Simulation summary

Q: What does HSE06 give for V_O near the a-ZrO2/a-Al2O3 interface (distance to interface 1 = 1.9 Å, in a-Al2O3, Al coordination number 3) (remark: one site in one model; a metastable level; includes a wider rearrangement of the stack; not converged with the cell's size; this method missed its lab check)?
A: The +1/0 trap level above the valence band edge of amorphous ZrO2 is 2.98 eV, the E_CBM(a-ZrO2) − ε(+1/0) is 2.09 eV, the +1/0 trap level above the valence band edge of amorphous Al2O3 is 2.96 eV and the E_CBM(a-Al2O3) − ε(+1/0) is 2.48 eV.